Calculated properties

With r2SCAN+rVV10, we obtain for a surface O atom (bonded to Si, and to Si of the adsorbate; level with the adsorbate-free surface's top heavy atom) beside the adsorbed product of the step O-H* + SiMe2(NMe2)2 → O-SiMe2(NMe2)* + HNMe2 on α-cristobalite SiO2(101) with 4.9 single silanols per nm² (coverage 0.61 per nm²) (remark: the product may have lower forms) a length of the O–Si bond of 1.61 Å and a bond length between surface O and adsorbate Si of 1.64 Å.